According to HSE06//r2SCAN+rVV10, initially clean amorphous Al2O3 after adsorption of 2.7 HF/nm² (surface unit cell of 1.11 nm²) (remark: a rebuilt layer, which a real surface needn't reach; one patch of a glass that a learned potential made) has an E_v of the slab's upper half relative to E_vac of -8.65 eV and an E_CBM − E_vac for the slab's top half of -2.50 eV.

According to PBE0-D3(BJ)//ωB97X-D3(BJ), the gas-phase dissociative electron attachment e⁻ + AlMe2(NEtMe) → AlMe2⁻ + NEtMe (remark: not checked against measurements) has a 0 K thermochemical threshold energy of 3.04 eV.

At the r2SCAN with HSE06 band edges level, Si replacing O (Si_O) in rhombohedral YOF [R-3m] (remark: the host's gap may be too narrow) shows a (+2/+1) charge transition level above the VBM of 4.25 eV and a (+2/+1) charge transition level below the CBM of 2.39 eV.

At the TASK on r2SCAN geometries level, R3m InGaZnO4 with 25% of the Zn atoms replaced by Sr (3.1×10²¹ cm⁻³) (layered Ga/Zn ordering, periodically repeated neutral impurities, r2SCAN lattice of the pure host crystal, spin-orbit coupling not included) (remark: not checked against measurements) shows a calculated forbidden energy gap of the dopant-free host of 2.669 eV and a calculated E_LUMO − E_HOMO of the doped cell over the sampled k-points of 3.107 eV.

At the LAK on r2SCAN geometries level, a Ga atom (with a share of the trapped electrons; neighbours O at 1.90, 1.90 and 1.93 Å; nearest metal Ga at 2.60 Å; 1.36 Å from the defect) at an O vacancy (charge 0; the missing O was bonded to 3 Ga; nearest metals Ga at 1.4 Å, Ga at 1.6 Å, Ga at 2.1 Å, Ga at 3.0 Å and Ga at 3.4 Å) in amorphous Ga2O3 (remark: such values missed their lab check; a learned potential made the glass) shows a ⁷¹Ga NMR quadrupolar coupling parameter C_Q of -19.8 MHz and a η_Q of 0.72.

According to HSE, a three-Ga-backed N dangling-bond trap near SiO2 on polar-face GaN (0.8 Å into the GaN from interface 2, the N face, (000-1), of GaN against SiO2, total charge 0, reaction: N• + H2 → N-H + H) (remark: one path at one site in one model; a higher saddle may be missing; not checked against measurements) has a forward reaction barrier of 0.65 eV and a reverse barrier of 1.12 eV.

At the LAK on r2SCAN geometries level, an O atom (bonded to 3 In and 1 Zn; 2.54 Å from the defect) at an O vacancy holding two H (charge 0; as one H on metal and a hydroxyl; the missing O was bonded to 3 In; nearest metals In at 2.0 Å, In at 2.1 Å, In at 2.3 Å, Zn at 3.0 Å and Zn at 3.2 Å) in amorphous InGaZnO4 (remark: such values missed their lab check; a learned potential made the glass; it may ionize in a larger cell; includes a lasting rearrangement of the glass) shows an oxygen-17 quadrupolar coupling C_Q of 1.84 MHz.

At the r2SCAN+rVV10 on rescaled rev-vdW-DF2 geometries level, Zn substituting for one Si atom at a depth of 4.5 Å in Mo/Si-terminated tetragonal MoSi2(110) (remark: the same calculation in rev-vdW-DF2 missed its lab check on pure metals) shows a Zn-for-Si substitution energy vs. solid zinc and silicon of 1.22 eV.

According to HSE, the C-C pair (C_O–C_O) in ferroelectric orthorhombic HfO2 (most stable geometry for each charge state) (remark: not checked against measurements) has a relaxation volume in charge state +1 with the Fermi level at the valence band maximum of 7.5 Å^3 and a V_rel (q = +1, E_F = CBM) of 8.9 Å^3.

According to r2SCAN+rVV10, single Cu atom on suspended 1H-MoS2 monolayer with a 21.8° 5-7 tilt grain boundary having Mo-Mo bonds (as adsorbed, periodic sheet model with 120 atoms) (remark: the cell has a second, opposite boundary) has a HOMO energy referenced to vacuum at the atom-bearing face of -5.38 eV and a bottom empty electronic level, measured from the vacuum level on the side where the atom sits of -5.25 eV.

According to r2SCAN+rVV10, HfI4 adsorbed on the hydroxylated anatase TiO2 (001) surface (4.7 terminal OH nm⁻²) (molecular adsorption, coverage 0.78 nm⁻²) (remark: the real surface's reconstruction is left out) has a q_ads (Bader, net) of 0.10 e and a vacuum level shift upon adsorption of 0.30 eV.

According to PBEsol on HSE06 geometries, the model's 4 Si atoms bonded to two O, one Ge and one Si in the Si0.75Ge0.25 in a stack of SiO2 on (001)-oriented Si0.75Ge0.25 strained to match the silicon lattice (remark: atoms' shifts narrowly missed their lab check; one small model of the interface; the alloy is an ordered stand-in; the frozen core made Si's shifts 12% too large in test molecules) has an average Si 2p binding-energy shift in the initial-state approximation, referenced to the mean of the silicon atoms inside the Si0.75Ge0.25 of 0.88 eV, a minimum initial-state ΔBE(Si 2p) vs. mean line in the Si0.75Ge0.25 interior of 0.64 eV and a maximum initial-state Si 2p binding energy shift relative to the average line inside the Si0.75Ge0.25 of 1.03 eV.

At the r2SCAN+rVV10 level, magnesium-doped tetragonal HfO2 (space group P42/nmc) with Mg on 3.12% of its cation sites and compensating vacancies on 1.56% of its O sites (in-plane lattice fixed to the polar phase's (111) plane at +3% biaxial strain, most stable orientation of this phase, one Hf31MgO63 special quasirandom structure) (remark: not checked against measurements; the tetragonal cell is distorted, and is tetragonal only on average) shows an average ion-clamped dielectric constant ε_∞ of 4.59.

According to RPBE + defect scattering theory, off-center Cl on the Os site in Os1 Si1 [Pm-3m] (remark: not checked against measurements; spin-orbit coupling would change it) has a residual resistivity increase per at.% of defects, dilute limit of 22.3 μΩ cm per at.%.

At the transition-state theory on r2SCAN+rVV10 level, the reaction [C6H5N]H* + Hf(NEtMe)4 → [C6H5N]Hf(NEtMe)3* + HNEtMe (Hf(NEtMe)4 = tetrakis(ethylmethylamido)hafnium) at a full inhibitor layer of aniline (bound by aniline → C6H6N* + ½ H2; 1.9 per nm²) on clean Ru(0001) surface (cell footprint 1.57 nm², gas pressure set to 10 Pa) (remark: not checked against measurements; with estimated vibrations) shows a base-10 logarithm of the product desorption rate constant in s⁻¹ at 250 °C of 9.0 and a log10 of the reactive uptake coefficient at 250 °C of -3.8.

According to r2SCAN-D4//PBE0-D3(BJ), the gas-phase reaction WO2F → WOF + O (remark: not checked against measurements) has a molar enthalpy of reaction at 298 K of 704.0 kJ/mol.

At the r2SCAN + transition-state theory with r2SCAN vibrations level, Al3 Os2 [I4/mmm] (ideal stoichiometry) (remark: this method missed its lab check on diffusion in compounds; uses lower magnetic states in which it wasn't relaxed; a lower path may exist) shows an E_a of Al net-transport diffusivity (not tracer) at 300 °C, ⊥ c of 3.52 eV, a log10 D of Al (D in cm²/s, net transport, not tracer) at 100 °C, perpendicular to the c axis of -48.9, a log10 D of Al (D in cm²/s, net transport, not tracer) at 300 °C, perpendicular to the c axis of -32.3, a log10 D of Al (D in cm²/s, net transport, not tracer) at 400 °C, perpendicular to the c axis of -27.7, a D_0,⟂c(Al), net-transport diffusion coefficient, not tracer of 0.05 cm²/s and an activation volume of the non-tracer, net-transport diffusivity of Al within the ab plane of 0.55 atomic volumes.

At the RPBE//rev-vdW-DF2 level, the reaction Ti(N(CH3)2)(NH3)* → Ti(HN(CH3)2)(NH2)* on N/Ti-terminated TiN(100) shows an E_TS − E_IS, with the adsorbed reactant as initial state of 0.88 eV.

At the r²SCAN level, an O atom (bonded to 2 In and 1 Ga; 3.04 Å from the defect) at interstitial H (charge -1; as a hydroxyl; nearest metals Ga at 2.4 Å, Ga at 2.5 Å, In at 2.6 Å, Zn at 3.0 Å and In at 3.1 Å) in amorphous oxide with a metal composition of In:Ga:Zn = 5:1:3 (remark: such values missed their lab check; a learned potential made the glass; it may ionize in a larger cell; metals trap two of the electrons, and in HSE06 such forms are almost never as stable as charge +1; includes a lasting rearrangement of the glass) shows an oxygen-17 quadrupolar coupling C_Q of 5.44 MHz and a η_Q of 0.46.

According to r2SCAN+rVV10, the etch step (*O)3ZrF + HCl(g) → (*O)2ZrClF···*OH (HCl adding across the Zr-O back bond; Zr in place of the reacting Si atom) on α-cristobalite SiO2(101) with 4.9 single silanols per nm² (1.63 nm² cell) (remark: not checked against measurements) has a reaction energy from separated reactants to product of -0.75 eV and a ΔE_r for the best of the sites examined (separated reactants to product) of -1.03 eV.

At the r2SCAN ΔSCF on r2SCAN+rVV10 geometries level, a B atom (bonded to 3 F, and to O of the surface) of intact adsorbed BF3 on Mo(110)-(2×1)-O (θ = 1/2, 3-fold hollow sites) (adsorbed at a surface density of 0.89 × 10¹⁴ per cm²) (remark: its lab check passed, but had no case like this) shows a B 1s core-level binding energy relative to E_F (calibrated against one experimental peak) of 193.68 eV.

According to GGA-PBEsol, rutile IrO2 (remark: not checked against measurements) has an aa component of the squared intraband plasma frequency, (ħω_p,aa)² of 18.1 eV² and a square of the intraband plasma energy along the c axis of 10.7 eV².

At the rev-vdW-DF2 level, BHN(C(CH3)(NCH3))(CH3)* → BN(C(CH3)(NCH3))(CH3)* + H* on the Rh(111) surface shows a d(B–H) at the transition state for the bond being cleaved of 1.94 angstrom, an abs(ν_imag) at the TS, rigid slab of 327 cm-1, a net Bader charge of the adsorbate at the transition state of 0.02 e and a ZPE(TS) − ZPE(reactant state) of -0.07 eV.

According to r2SCAN on r2SCAN+rVV10 geometries, a C atom (in C2H5; bonded to 2 H and C, and to Ir of the surface) of reacted ZnEt2 (split into C2H5Zn (on Ir) and C2H5 (on Ir)) on bare Ir(111) (coverage 0.98 per nm²) (remark: other products may be lower) has a ground-state QTAIM charge of C of -0.12 e, a final-state Bader charge of C, including the core-hole charge of -1.05 e and a number of electrons gained by the adsorbate on core-hole formation from Bader analysis, which overestimates the charge transfer of 0.75.

According to r²SCAN, a freestanding 0.67-nm-thick (010)-oriented thin film of Ni1 Si1 [Pnma] (4-atomic-layer slab, ordered O adsorption on the top side at a coverage of 3.5 × 10¹⁴ atoms/cm²) has an O height above the topmost atom of the film of 0.94 angstrom and a shortest O(ads)–Si interatomic distance of 1.71 angstrom.

According to HSE, Cl at a substitutional site (Cl_Si) in Si (most stable geometry for each charge state) has a relaxation volume in charge state +2 with the Fermi level at the valence band maximum of 11.0 Å^3, a V_rel (q = +2, E_F = CBM) of 5.3 Å^3, a min. slope of formation energy vs. (001) biaxial tensile strain across orientational variants of the defect, q = +2, E_F = VBM of -97 meV/%, an upper bound over defect orientations of the formation energy change per unit tensile biaxial strain in the (001) plane, charge +2, Fermi level at VBM of -59 meV/%, a rate of change of the formation energy with uniaxial-stress tensile strain along [110], q = +2, Fermi energy at the valence band edge, lowest value over orientations of -46 meV/% and a maximum strain derivative of the defect formation energy over orientations, uniaxial tension along [110], charge state +2, Fermi level at the VBM of -9 meV/%.

According to r2SCAN + transition-state theory with a kT/h prefactor, a Si dangling bond (backed by two Si and one Ge) near the interface of HfO2/SiO2 on Si0.75Ge0.25(001) strained to Si (0.4 Å into the Si0.75Ge0.25 from interface 1, the upper (001) face of Si0.75Ge0.25 against SiO2, total charge +1, reaction: Si-H + H in a bond of the channel → bare Si + H2) (remark: one path at one site in one model; the reactants have a lower arrangement; the same calculation in HSE06 missed its lab check) has a base-10 logarithm of the zero-point-corrected forward rate in s⁻¹ at 125 °C of 2.9 and a base-10 logarithm of the zero-point-corrected forward rate in s⁻¹ at 400 °C of 7.2.

According to ωB97M(2)//PBE0-D3(BJ), the gas-phase reaction Cr(CO)5(N2) → Cr(CO)4(N2) + CO (remark: this method missed its lab check) has a bond dissociation enthalpy at 298 K of 176.8 kJ/mol.

According to RPBE ΔSCF on r2SCAN+rVV10 geometries, a surface Ru atom (bonded to 6 Al and 4 Ru, and to Ti of the adsorbate; level with the adsorbate-free surface's top heavy atom) beside reacted TiBr4 (split into Br3Ti (on Al and Ru) and Br (on Ru)) on bare RuAl(110) (coverage 1.00 per nm²) (remark: its lab check passed, but had no case like this; its calibration, in a metal, may not carry over; other products may be lower) has a Ru 3d5/2 core-level binding energy relative to E_F (calibrated against one experimental peak) of 279.19 eV.

At the HSE level, Al,Ti-codoped polar orthorhombic (Pca2_1) HfO2 with Al on 6.25% and Ti on 3.12% of the cation sites and compensating vacancies on 1.56% of the O sites (0 GPa, Hf29Al2TiO63 quasirandom supercell, single configuration) (remark: not checked against measurements) shows a calculated E_gap (counting any defect levels) of 5.11 eV.

At the ωB97X-D3(BJ) level, gaseous [(CuCl)2]⁺ (doublet, cation of: copper monochloride dimer) shows a Cu–Cu distance of 2.669 angstrom and a minimum internuclear distance r_min(Cu–Cl) of 2.192 angstrom.

According to r2SCAN+rVV10, a shorted capacitor of wurtzite Al0.67Sc0.33N (0001) between Pt(110) electrodes (8 cation planes thick, ordered alloy with zigzag chains of the rarer cation, fcc Pt strained to fit the film, abrupt single-domain model, planes counted from the interface that the polarization points away from) (remark: not checked against measurements; the electrode is strained by up to 6.5%) has a g(E_F) for cation layer 7 of 0.0093 per eV per cation and a g(E_F) for cation layer 8 of 0.019 per eV per cation.